Computed values

AlN (aluminium nitride) (space group P63mc), wurtzite structure, in tension along [2-1-10], other stresses relaxed | PBEsol (remark: not checked against measurements) | ε_eng at peak tensile stress 16.2 %
hydroxylated α-cristobalite SiO2(101) (single silanols, 4.9 OH/nm²), N atom (in a molecule with no bond to the surface; bonded to H, C and N; donating an H bond to O) of intact adsorbed 1,2,4-triazole, coverage 0.61 per nm² | r2SCAN ΔSCF on r2SCAN+rVV10 geometries (remark: its lab check passed, but had no case like this) | N 1s XPS peak position on a binding-energy scale zeroed at the adsorbate-free surface's vacuum level and calibrated with one measured line 407.58 eV
Cu native-oxide surrogate, Cu2O(100) with 5.6 bridging OH per square nanometer, inhibitor layer of trimethoxy(propyl)silane (bound by Si(nPr)(OMe)3 + H* → SiC5H13O2* + CH4O), 1.43 nm² cell | r2SCAN+rVV10 (remark: this method missed its lab check on layers' densities and losses; this layer may not form) | saturation coverage, until sites run out or further molecules gain over 0.5 eV less than the first 2.1 molecules per nm²
MoSe2 (3 layers, stacking AbA/CaC/AbA), sites lettered from the bottom, anions in capitals, doped by two symmetric gates, carriers at 300 K, atoms held fixed | LDA (remark: not checked against measurements) | fraction of holes in layer 1 from the bottom at p = 3×10¹³ cm⁻² 0.24 | fraction of holes in layer 2 from the bottom at p = 3×10¹³ cm⁻² 0.53 | fraction of holes in layer 3 from the bottom at p = 3×10¹³ cm⁻² 0.24 | fraction of holes in layer 1 from the bottom at p = 1×10¹³ cm⁻² 0.22 | fraction of holes in layer 2 from the bottom at p = 1×10¹³ cm⁻² 0.56 | fraction of holes in layer 3 from the bottom at p = 1×10¹³ cm⁻² 0.22